Task: estimate the HSEsol result for ordered InAl$_{0.5}$Ga$_{0.5}$Se$_{3}$ (space group #1) (remark: doubtful).
Answer: hole mass (harmonic mean over directions) 0.498 m_e

Task: estimate the OFR2 result for Mg4SSeTe2 (space group P3m1).
Answer: calculated band gap 2.0 eV

Q: What does MACE-MPA-0 (machine-learned potential) give for BaSrHf3S8 (space group Cm)?
A: The formation energy is -1.8 eV per atom.

Task: estimate the r2SCAN result for Co1 Ge2 Pt7 (space group #8) (remark: without LO-TO splitting).
Answer: highest zone-center phonon 265 cm⁻¹

Task: estimate the r²SCAN+D3(BJ) result for NbV5 (space group C2/m).
Answer: density of states within about 0.4 eV of the Fermi level 1.485 states/eV per atom

Task: estimate the evGW0@r²SCAN result for In1 K1 O8 W2 (space group #164) (fixed RbInW$_{2}$O$_{8}$ cell).
Answer: calculated smallest direct gap 7.064 eV

Task: estimate the PBEsol+DMFT result for Mn1 Pb2 (space group #140) (+4.5% [110]/[001] shear strain).
Answer: calculated band gap 0.0 eV

Q: What does r2SCAN give for ordered TaGe$_{0.5}$Si$_{1.5}$ (space group #129)?
A: The resistivity from phonons at 300 K (in the basal plane) is 9.412 μΩ cm, the resistivity from phonons at 300 K (along c) is 13.58 μΩ cm, the electron-phonon coupling constant λ is 0.295 and the electrons' mean free path at 300 K is 13.32 nm.
As measured, TaGe0.5Si1.5 (alloy, P6222) has a resistivity of 73 μΩ cm (298 K).

Q: What does SevenNet-0 (machine-learned potential) give for As3 Hf2 Sn1 (space group #115)?
A: The bulk modulus is 111 GPa.

Q: What does GFN1-xTB (tight binding) give for ordered AlP$_{0.25}$As$_{0.75}$ (space group #38)?
A: The shear modulus (Hill average) is 30.39 GPa, the Young's modulus (Hill average) is 79.45 GPa, the Poisson's ratio (Hill average) is 0.307, the Vickers hardness (empirical estimate) is 4.590 GPa, the longitudinal speed of sound in a polycrystal is 5.580 km/s and the transverse speed of sound in a polycrystal is 2.945 km/s.

Q: What does PBEsol give for GaAl2Sb3 (space group I-4m2)?
A: The calculated band gap is 0.7 eV.

Q: What does PBEsol+SOC give for Al5 Co1 Ta2 (space group #65) (remark: not the ground state; doubtful: it includes the strain energy of another functional's geometry)?
A: The energy of mixing from TaAl3 and TaCo3 in the I4/mmm structure is 124.3 meV/atom.

Task: estimate the HSE03 result for Hf2 S4 Te2 Zr1 (space group #156) (P = 4 GPa).
Answer: density of states within about 0.2 eV of the Fermi level 0.194 states/eV per atom

Q: What does PBEsol give for O4 Sn1 Sr2 (space group #64)?
A: The static dielectric constant is 23.

Q: What does r²SCAN-L give for N1 S1 Sc2 (space group #166)?
A: The density of states within about 0.2 eV of the Fermi level is 0.363 states/eV per atom and the mean Fermi velocity is 4.877 10⁵ m/s.

Q: What does r2SCAN give for Cd6 Se1 Te5 (space group #156) (remark: without LO-TO splitting)?
A: The highest zone-center phonon is 184 cm⁻¹.